First-principles data

| Compound | Symmetry | Case | Functional | Calculated smallest direct gap [eV] |
|---|---|---|---|---|
| potassium uranate (K₂UO₄) | I4/mmm, #139 | (001) surface, 6.6 Å slab | hybrid DFT (HSE06) | 4.164 |